compound; symmetry; functional; result
TlSe-type KInS2; -; r2SCAN meta-GGA; "K phonon band center 109 1/cm; In phonon band center 126 1/cm; S phonon band center 220 1/cm"
orthorhombic CsEuSiS4; No. 19; r2SCAN+rVV10; "phonon band center 208 1/cm; θ_D (from mean phonon frequency) 399 K; widest gap in the phonon density of states 123 1/cm; energy of zero-point lattice vibrations 38.6 meV atom⁻¹; constant-volume specific heat capacity at 298 K 0.354 J g⁻¹ K⁻¹"
Ca2GaIrO6; P21/c; r2SCAN meta-GGA; "phonon band center 335 1/cm; θ_D (from mean phonon frequency) 643 K; widest gap in the phonon density of states 71 1/cm; energy of zero-point lattice vibrations 62.3 meV atom⁻¹; constant-volume specific heat capacity at 298 K 0.450 J g⁻¹ K⁻¹"
monoclinic LiSmP4O12; No. 15; r2SCAN meta-GGA; "Li phonon band center 398 1/cm; Sm phonon band center 135 1/cm; P phonon band center 644 1/cm; O phonon band center 533 1/cm"
MnScGaS4; Pnma; r2SCAN meta-GGA; "Mn phonon band center 132 1/cm; Sc phonon band center 196 1/cm; Ga phonon band center 181 1/cm; S phonon band center 242 1/cm"
Ba2MnZrO6; Fm-3m; r2SCAN+U; "Ba phonon band center 120 1/cm; Mn phonon band center 322 1/cm; Zr phonon band center 225 1/cm; O phonon band center 394 1/cm"
monoclinic SrCa3IrO6; No. 5; r2SCAN meta-GGA; "Sr phonon band center 153 1/cm; Ca phonon band center 213 1/cm; Ir phonon band center 190 1/cm; O phonon band center 382 1/cm"
trigonal Rb2MgFeH6; No. 164; r2SCAN meta-GGA; "Rb phonon band center 73 1/cm; Mg phonon band center 281 1/cm; Fe phonon band center 238 1/cm; H phonon band center 1029 1/cm"
triclinic Bi4O7; No. 2; r2SCAN meta-GGA; "Bi phonon band center 115 1/cm; O phonon band center 349 1/cm"
Na2B12H12; P21/c; r2SCAN meta-GGA; "Na phonon band center 126 1/cm; B phonon band center 722 1/cm; H phonon band center 1387 1/cm"
tetragonal Nb3Te2; No. 139; r2SCAN+rVV10; "Nb phonon band center 170 1/cm; Te phonon band center 119 1/cm"
rhombohedral NaSmSe2; No. 166; r2SCAN+rVV10; "Na phonon band center 145 1/cm; Sm phonon band center 107 1/cm; Se phonon band center 133 1/cm"
Ba2CrSbO6; Fm-3m; r2SCAN+U; "Ba phonon band center 124 1/cm; Cr phonon band center 273 1/cm; Sb phonon band center 244 1/cm; O phonon band center 393 1/cm"
Ba5TeSe4; Immm; r2SCAN+rVV10; "Ba phonon band center 85 1/cm; Te phonon band center 92 1/cm; Se phonon band center 106 1/cm"
Gd2IrO6; P212121; r2SCAN meta-GGA; "Gd phonon band center 129 1/cm; Ir phonon band center 202 1/cm; O phonon band center 425 1/cm"
tetragonal CaMnTi2O6; No. 105; r2SCAN+U; "Ca phonon band center 207 1/cm; Mn phonon band center 177 1/cm; Ti phonon band center 309 1/cm; O phonon band center 417 1/cm"
triclinic LiC5H3O4N2·H2O; No. 1; r2SCAN+rVV10; "Li phonon band center 442 1/cm; C phonon band center 941 1/cm; O phonon band center 477 1/cm; N phonon band center 777 1/cm; H phonon band center 1701 1/cm"
cubic Ga8As7N; No. 216; r2SCAN meta-GGA; "Ga phonon band center 176 1/cm; As phonon band center 189 1/cm; N phonon band center 398 1/cm"
orthorhombic AuV2S4; No. 44; r2SCAN meta-GGA; "Au phonon band center 80 1/cm; V phonon band center 278 1/cm; S phonon band center 302 1/cm"
Na5ReO6; C2/m; r2SCAN meta-GGA; "Na phonon band center 220 1/cm; Re phonon band center 195 1/cm; O phonon band center 441 1/cm"
CaMnRuO6; P312; r2SCAN+U; "Ca phonon band center 186 1/cm; Mn phonon band center 295 1/cm; Ru phonon band center 241 1/cm; O phonon band center 427 1/cm"
CdAlBiTe; R3m; r2SCAN+rVV10; "Cd phonon band center 95 1/cm; Al phonon band center 261 1/cm; Bi phonon band center 81 1/cm; Te phonon band center 108 1/cm"
tetragonal Na4UMo4O16; No. 88; r2SCAN+U; "Na phonon band center 178 1/cm; U phonon band center 116 1/cm; Mo phonon band center 286 1/cm; O phonon band center 430 1/cm"
orthorhombic Ba4Te3Se; No. 47; r2SCAN+rVV10; "Ba phonon band center 82 1/cm; Te phonon band center 85 1/cm; Se phonon band center 95 1/cm"